Computed values

D022-Mn3Ge (space group I4/mmm, tetragonal) | r2SCAN | enthalpy of formation: -0.15 eV/atom
mu-Nb6Co7 (space group R-3m, rhombohedral) | a learned potential | energy cost of the most favorable two-atom site exchange from a machine learning interatomic potential, in cells relaxed by that potential and not by DFT: 0.04 eV | machine-learned potential energy difference, lowest competing ordering minus the given structure, in cells relaxed by that potential and not by DFT (smallest cells, or any size if clearly below that structure): 74 meV per atom
tetragonal AgZn2GaS4 (space group I-4, tetragonal) | r2SCAN | calculated Eg (direct): 1.75 eV
trigonal BaCd2Sb2 (space group P-3m1, trigonal) | r2SCAN+rVV10 | elongation of the equilibrium crystal habit: 1.06 | flatness of the Wulff polyhedron: 1 | surface energy weighted by Wulff facet area fractions: 0.45 J/m2 | E_form (5 nm NP): -0.554 eV/atom
hexagonal YNiIn (space group P-62m, hexagonal), (11-21) face, no spin | r2SCAN | E_surf: 1.20 J/m2
V2FeGe (space group Ama2), (110) surface | r2SCAN | E_surf: 2.09 J/m2
rhombohedral Sr5Cr5O14 (space group R-3m, rhombohedral) | r2SCAN+rVV10 | calculated band-gap energy: 0.00 eV
orthorhombic Y5InTe4 (space group Immm, orthorhombic), (010) face | r2SCAN+rVV10 | work function φ: 3.35 eV
hexagonal NaGeN (space group P63mc, hexagonal), (0001) face | r2SCAN+rVV10 (remark: may be polar) | E_surf: 1.05 J/m2
CeSb2 (space group Cmce), (001) surface | r2SCAN+rVV10 | work function φ: 4.74 eV
Hf3ZnC2 (space group P63/mmc) | r2SCAN+rVV10 | G: 105 GPa | modulus of elasticity: 259 GPa
monoclinic TeSO4 (space group Cc, monoclinic) | G0W0@r2SCAN, before the exciton | one-shot GW bandgap before subtracting the exciton binding energy: 4.96 eV
Ga2Hf5N3 (space group R-3m), (0001) surface, sites: 1 | RPA, on RPBE's structures | E_ads^RPA(CO): -2.26 eV
NbIrGe (space group Pnma), (210) surface | r2SCAN | work function φ: 4.64 eV
monoclinic ZnBe2Se3 (space group Cc, monoclinic), (101) face | r2SCAN+rVV10 | E_surf: 0.64 J/m2
monoclinic Na6Sn2Se7 (space group C2/c, monoclinic), neutral Se vacancy (V_{Se}) | r2SCAN+rVV10 | net moment change per monovacancy (ΔM_vac): 0.00 μ_B
LiMgAg3 (space group P21/m), (10-1) surface | r2SCAN | E_surf: 0.89 J/m2
olivine-type cadmium orthogermanate, (301) face | r2SCAN | E_surf: 0.87 J/m2
trigonal Ti3ReRh2 (space group P-3m1, trigonal) | r2SCAN (remark: the magnetic order is undecided) | site magnetic moment (max.): 0.12 μ_B | net magnetization: 0.04 T | magnitude of the spin polarisation of the Fermi-level density of states: 13 % | energy gain of the FM state over the most stable alternative spin configuration: 1 meV per magnetic atom
rhombohedral Ba2PbB6O12 (space group R-3c, rhombohedral), (0001) face | band alignment in G0W0 (on r2SCAN's bands) | G0W0 ionization potential of the most stable surface: 6.58 eV | one-shot GW electron affinity at the most stable facet: -0.10 eV
tetragonal lanthanum nitride (space group I4mm, tetragonal) | r2SCAN | ρ: 6.75 g/cm3 | ΔE vs. competing phases: -201 meV per atom | energy of cohesion: 5.89 eV/atom [lab value: LaN (Fm-3m): density = 6.73 g/cm³, cohesive energy = 289 kcal/mol, or 6.27 eV per atom (six-coordinate structure)]
cubic copper(I) tetracyanoborate (space group P-43m, cubic) | HSE06 | calculated Eg (direct): 4.98 eV
cubic Ca6Sn2NF (space group Fm-3m, cubic) | HSE06 | enthalpy of formation: -1.32 eV/atom
orthorhombic AgHg2BSe4 (space group Pmn21, orthorhombic) | r2SCAN+rVV10 | magnetic moment per atom: 0.00 μ_B/atom